Task: estimate the MACE-MPA-0 (machine-learned potential) result for Nb$_2$Fe in #140.
Answer: C$_{44}$ 52.72 GPa, ν$_H$ 0.366, v$_L$ (polycrystal) 5.563 km s⁻¹, shear sound speed (polycrystalline) 2.560 km s⁻¹ and elastic-constant Debye temperature T$_D$ 342.2 K